First-principles data

formula	system	method	remark	E_B(Mn 2p3/2) (adsorbate-free surface E_vac = 0, calibrated to one experimental line) [eV]
(101) face of alpha-cristobalite SiO2 carrying 4.9 hydroxyls per square nanometre as single silanols	Mn atom (in C7H9Mn; bonded to 5 C, and to 2 O of the surface) of the adsorbed product of the step O-H* + Mn(EtCp)2 → O-Mn(EtCp)* + EtCpH, coverage 0.61 per nm²	PBEsol ΔSCF on r²SCAN+rVV10 geometries	its lab check passed, but had no case like this; its calibration, in a metal, may not carry over; the product may have lower forms; less sure, as electrons probably drifted into a level that the hole pulls down; about the mean of a spin-split line; less sure for a transition metal in a compound	646.04